Calculated properties

With r²SCAN+rVV10, we obtain for Ti5In2Al in #139 a density of 5.78 g/cm³, an energy above competing phases of 9 meV/atom, a cohesive energy of 4.48 eV/atom and a states at Fermi level of 0.84 per eV per atom.
Calculations on V3Ru4Si (10-10) in #166 with r2SCAN yield a surface energy of 2.65 J/m2.
Calculations on NiFeS4 (010) in #14 with RPBE yield an adsorption energy of C by RPBE of 3.07 eV.
With band alignment in G0W0 (on r²SCAN's bands), we obtain for perovskite SmInO3 (121) (remark: about 0.6 eV less on a face of like energy; 4f levels left out) an ionisation energy by G0W0 of 7.84 eV, an electron affinity by G0W0 of 3.08 eV, a barrier for holes from rutile TiO2 by G0W0 of -0.34 eV and a limiting barrier from rutile TiO2 by G0W0 of -0.34 eV.
Calculations on TaRu3 in #221 with PBEsol yield a density of 14.04 g/cm³, an energy above competing phases of 39 meV/atom and a states at Fermi level of 1.06 per eV per atom.
With r2SCAN, we obtain for FeCo4Ga in #12 a density of 8.71 g/cm³, an energy above competing phases of 57 meV/atom, a cohesive energy of 4.52 eV/atom and a states at Fermi level of 0.68 per eV per atom.
Calculations on ZrFe2P2 in #139 with r2SCAN yield a bulk modulus of 203 GPa.
With HSEsol, we obtain for Cs16Ag8Sc7GaBr48 in #225 a volume of 32.1 Å³/atom.
Calculations on a neutral Zn vacancy (V_Zn) in Au3Zn in #64 (in the zinc-rich limit) with r2SCAN yield a defect formation energy of 0.80 eV.
With r2SCAN, we obtain for imiterite Ag2HgS2 an electronic permittivity by r2SCAN of 9.02.
With r2SCAN, we obtain for Sc2Ni2Pb in #65 a net moment of 0.00 μB/atom.
With r2SCAN, we obtain for Rb2NaAu2 in #15 an energy of formation of -0.27 eV/atom.
With r2SCAN, we obtain for Pd4Au in #87 a volume of 15.4 Å³/atom.
With r2SCAN, we obtain for Cu3VSe4 in P-43m an electronic permittivity by r2SCAN of 7.73.
With r2SCAN, we obtain for Zr2AlSi2 in #71 a surface energy of the lowest termination of the easiest face of 1.47 J/m² and a work function of the lowest termination of the easiest face of 4.37 eV.
Calculations on Cs2NaInF6 in Fm-3m with r²SCAN0 yield a calculated least direct gap of 9.30 eV, a density of 4.96 g/cm³ and an energy above competing phases of -41 meV/atom. Measurements on it find a density of 4.87 g/cm³ (K2NaCrF6 type, X-ray density).
With r2SCAN, we obtain for Ti4SiC2 in Cmcm an elongation of the equilibrium shape of 1.1, a flatness of the equilibrium shape of 1.02, a share of the equilibrium shape on its main form of face of 52 %, a mean surface energy of the equilibrium shape of 2.174 J/m², a formation energy of a 5 nm particle of -0.646 eV per atom and a sphericity of the equilibrium shape of 0.89.
Calculations on BaCdSiSe4 in #40 with HSE06 yield a net moment of 0.00 μB/atom.
Calculations on ScReAl (001) in #63 with r2SCAN yield a work function of 3.65 eV.
With r2SCAN, we obtain for Ba24Ge7TaO40 in I-4m2 (remark: the magnetic order is undecided) a largest atomic moment of 0.09 μB, a magnetisation of 0.01 T and a size of the spin polarisation at Fermi level of 94 %.
With r2SCAN, we obtain for Cr2Co21B6 in #225 an energy of formation of -0.08 eV/atom.
With HSE06+D3, we obtain for GeAs2Te4 in #166 a calculated band gap of 0.25 eV.
Calculations on Ag2HgSnTeSe3 in #1 with HSE06 yield a calculated least direct gap of 0.79 eV and a calculated band gap with spin-orbit coupling of 0.69 eV.
Calculations on Mg2GaSbN4 in Pmn21 with HSE06 yield a calculated least direct gap of 2.70 eV, a calculated band gap with spin-orbit coupling of 2.69 eV, a density of 4.81 g/cm³ and an energy above competing phases of 30 meV/atom.